Simulation summary

Compound, System, Method, Remark, Result
H-terminated Si(100)-(2×1) (one H per dimer atom), "N atom (in C6H18N3Sn; bonded to 2 C and Sn; one of 3 alike) of reacted Sn(NMe2)4 (split into C6H18N3Sn (on Si) and C2H6N (on Si)), surface concentration Γ = 0.85 nm⁻²", r2SCAN+rVV10, other products may be lower, bond distance R(N–C) 1.46 Å; bond distance R(N–Sn) 2.07 Å; z coordinate relative to the highest non-hydrogen atom of the slab without adsorbate 4.0 Å
"HfO2(-111) (monoclinic, hydroxylated, 2.3 terminal OH nm⁻² + 2.3 bridging OH nm⁻²)", "N atom (in C8H20HfN2; bonded to 2 C and Hf) of the adsorbed product of the step O-H* + O-Hf(NEt2)3* → (O)2Hf(NEt2)2* + HNEt2 (earlier: Hf(NEt2)4 binds at O-H and loses NEt2 as HNEt2), surface concentration Γ = 0.76 nm⁻²", r2SCAN+rVV10, the product may have lower forms, bond distance R(N–C) 1.46 Å; bond distance R(N–Hf) 2.03 Å; z coordinate relative to the highest non-hydrogen atom of the slab without adsorbate 1.9 Å
hydroxylated α-Al2O3 (0001) facet with bridge-bonded OH at a surface concentration of 15.3/nm², "N atom (in C4H12NSi; bonded to 2 C and Si; accepting an H bond from O) of the adsorbed product of the step O-H* + SiH2(NEt2)2 → O-SiH2(NEt2)* + HNEt2, surface concentration Γ = 0.73 nm⁻²", r2SCAN+rVV10, the product may have lower forms, bond distance R(N–C) 1.47 Å; bond distance R(N–Si) 1.74 Å; H···A hydrogen-bond length (accepted from O) 1.81 Å; z coordinate relative to the highest non-hydrogen atom of the slab without adsorbate 2.5 Å
(101) face of alpha-cristobalite SiO2 carrying 4.9 hydroxyls per square nanometre as single silanols, "N atom (in C6H19GaN3; bonded to 2 C and Ga) of reacted Ga(NMe2)3 (turned into C6H19GaN3 (with H from the slab, on O)), surface concentration Γ = 0.61 nm⁻²", r2SCAN+rVV10, other products may be lower, bond distance R(N–C) 1.44 Å; bond distance R(N–Ga) 1.83 Å; z coordinate relative to the highest non-hydrogen atom of the slab without adsorbate 2.4 Å
"Ir(111)-(2×2)-O (θ = 1/4, fcc sites)", "N atom (bonded to 2 C and Sn, and to Ir of the surface; one of 2 alike) of intact adsorbed Sn(NMe2)4, surface concentration Γ = 0.98 nm⁻²", r2SCAN+rVV10, "partly dissociated, with a bond stretched by over 18%", bond distance R(N–C) 1.47 Å; bond distance R(N–Sn) 2.47 Å; interatomic distance of the N-Ir bond (adsorbate to substrate) 2.15 Å; z coordinate relative to the highest non-hydrogen atom of the slab without adsorbate 1.1 Å
bare Ru(0001) surface, "N atom (in C6H18N3Si; bonded to 2 C and Si, and to Ru of the surface; one of 2 alike) of reacted SiH(NMe2)3 (split into C6H18N3Si (on Ru) and H (on Ru)), surface concentration Γ = 0.99 nm⁻²", r2SCAN+rVV10, other products may be lower, bond distance R(N–C) 1.47 Å; bond distance R(N–Si) 1.84 Å; interatomic distance of the N-Ru bond (adsorbate to substrate) 2.22 Å; z coordinate relative to the highest non-hydrogen atom of the slab without adsorbate 2.3 Å
bare C54-TiSi2(001), "N atom (in C2H6N; bonded to 2 C, and to Ti of the surface) of reacted Ta(NMe2)5 (split into C8H24N4Ta (on Si and Ti) and C2H6N (on Ti)), coverage 0.64 per nm²", r2SCAN+rVV10, "the thin slab distorts; the surface is metastable, as it has a lower form; other products may be lower", bond distance R(N–C) 1.45 Å; interatomic distance of the N-Ti bond (adsorbate to substrate) 1.99 Å; z coordinate relative to the highest non-hydrogen atom of the slab without adsorbate 2.1 Å
amorphous Si3N4 bearing 4.3 NH2 groups and 4.3 NH groups per square nanometer, "N atom (bonded to 2 C and Mo, and to Si of the surface) of intact adsorbed Mo(NMe2)4, surface concentration Γ = 0.86 nm⁻²", r2SCAN+rVV10, "one small patch, and a learned potential made the glass; the surface is metastable, as it has a lower form; partly dissociated, with a bond stretched by over 18%; a bond of the surface opens", bond distance R(N–C) 1.48 Å; bond distance R(N–Mo) 2.30 Å; interatomic distance of the N-Si bond (adsorbate to substrate) 1.82 Å; z coordinate relative to the highest non-hydrogen atom of the slab without adsorbate 0.3 Å
clean RuAl(110) slab, "N atom (bonded to 2 C and Si) of intact adsorbed SiH(NMe2)3, surface concentration Γ = 1.00 nm⁻²", r2SCAN+rVV10, "at best metastable, as a reacted form is lower", bond distance R(N–C) 1.45 Å; bond distance R(N–Si) 1.72 Å; z coordinate relative to the highest non-hydrogen atom of the slab without adsorbate 4.8 Å